First-principles data

DD-PBE0 on r2SCAN geometries gives a single Al interstitial in low-density amorphous SiO2 (0 charge state, average over supercells) (remark: not checked against measurements; the glass is a bond-switching model; a saddle is unconfirmed) a barrier to diffuse 10 Å from its lowest-energy site of 2.28 eV.
PBEsol on r2SCAN geometries predicts that an extra Ge atom in amorphous Si4O5N2 (charge 0, mean over cells) (remark: not checked against measurements; a learned potential made the glass) has a barrier to diffuse 10 Å from its lowest-energy site of 3.04 eV.